Calculated properties

formula	theory	remark	result
gaseous BiCl2(SH)	PBE0-D3(BJ)	-	Bi-Cl bond distance, center to ligand 2.435 Å; Bi-S bond distance, center to ligand 2.497 Å; IAO atomic charge at the Bi center 1.02 e; central-atom Bi charge from Bader charge analysis 1.42 e
gaseous BiCl	PBE0-D3(BJ)	spin-orbit coupling is treated only roughly	Bi-Cl bond distance, center to ligand 2.432 Å; IAO atomic charge at the Bi center 0.37 e; central-atom Bi charge from Bader charge analysis 0.54 e